Calculated properties

We ran r2SCAN on Au substituting for Pd in Sc2Pd2Ge (C2/c) (1 of 12 replaced) and found that its substitution energy is 0.3 eV.
We ran r²SCAN+D3(BJ)-ATM on Te substituting for Se (site 5 of 8) in ZrSn4S2Se8 (P3m1) (1 of 24 replaced) (remark: doubtful: it includes the strain energy of another functional's geometry) and found that its substitution energy is 0.6 eV.
When W substituting for Sc (site 1 of 3) in Sc7P3 (P6_3mc) (1 of 28 replaced) is calculated with PET-OMAD-S (machine-learned potential), the substitution energy is 0.5 eV.
When Zn substituting for Ge (next to 2 Ge and 8 Hf) in Hf4MoGe3 (C2/c) (1 of 12 replaced) is calculated with optB88-vdW (remark: doubtful: it includes the strain energy of another functional's geometry), the substitution energy is 0.5 eV.
We ran r2SCAN on Sn substituting for Ga in Ta2MoGa (P4/mmm) (1 of 8 replaced) and found that its substitution energy is 1.0 eV.
When S substituting for P (site 4 of 8) in Ga5Al3P8 (Cm) (1 in 16) is calculated with r2SCAN, the substitution energy is 0.6 eV.
We ran SOGGA on Li substituting for Cu (6-fold site) in CuFeSb (R-3m) (1 of 8 replaced) (remark: doubtful: it includes the strain energy of another functional's geometry) and found that its substitution energy is -0.2 eV.
We ran r²SCAN+rVV10 on Br substituting for Cl (3-fold site) in NaAgCl6 (P-1) (1 of 24 replaced) (remark: doubtful: it includes the strain energy of another functional's geometry) and found that its substitution energy is 0.2 eV.
We ran PET-OMat-S (machine-learned potential) on Zn substituting for Sn (site 4 of 4) in Au2InSn3 (P-6m2) (1 of 18 replaced) and found that its substitution energy is 0.2 eV.
We ran PBEsol on Cu substituting for Mn (12-fold site) in Mn23C6 (Fm-3m) (1 of 23 replaced) (remark: doubtful) and found that its substitution energy is -0.1 eV.
When Hf substituting for Nb in NbFe4Rh (F-43m) (1 of 4 replaced) is calculated with PBEsol, the substitution energy is -0.4 eV.
We ran PBEsol on Sn substituting for As in lautite (CuAsS) (Pnma) (1 of 16 replaced) and found that its substitution energy is -0.2 eV.
We ran TM on W substituting for Zr in AlB2-type zirconium diboride (1 of 8 replaced) (remark: doubtful: it includes the strain energy of another functional's geometry) and found that its substitution energy is 2.6 eV.
When Li substituting for Zn in SrIrZn2 (P6_3/mmc) (1 of 16 replaced) is calculated with r²SCAN+SOC (remark: doubtful: it includes the strain energy of another functional's geometry), the substitution energy is 0.5 eV.
We ran PBEsol on Mg substituting for Al (site 3 of 3) in Ga5Al3N6P2 (Cm) (1 of 6 replaced) and found that its substitution energy is 0.9 eV.
When Zn substituting for Pt in Ti6PtSn (Pm-3) (1 of 4 replaced) is calculated with HSE06, the substitution energy is 2.7 eV.
When Pb substituting for Sb in a sheet of ScSbSe3 (1 in 4) is calculated with r2SCAN, the substitution energy is -0.2 eV.
We ran PBEsol on S substituting for O in CaBiO2I (Cmcm) (1 of 12 replaced) and found that its substitution energy is 3.2 eV.
When W substituting for Pd in kotulskite (palladium monotelluride) (1 of 16 replaced) is calculated with optB88-vdW (remark: doubtful: it includes the strain energy of another functional's geometry), the substitution energy is 2.1 eV.
When Ge substituting for Al (9-fold site) in PdAl3 (Pnma) (1 of 24 replaced) is calculated with SOGGA11 (remark: doubtful: it includes the strain energy of another functional's geometry), the substitution energy is 0.4 eV.
We ran LDA on Ge substituting for Sb (site 1 of 3) in Ga7P2As2Sb3 (Cm) (1 of 9 replaced) (remark: doubtful: it includes the strain energy of another functional's geometry) and found that its substitution energy is 0.1 eV.
When Ta substituting for Ca in CaWO4 (C2/c) (1 in 4) is calculated with r2SCAN (remark: doubtful), the substitution energy is 5.4 eV.
We ran PBEsol on Ga substituting for Al in Ta4NiAl (P4/mcc) (1 of 4 replaced) and found that its substitution energy is -0.5 eV.
When Ni substituting for Pt (site 3 of 3) in Sr2CaPt4Ga3 (C222) (1 in 12) is calculated with HSE06, the substitution energy is 2.0 eV.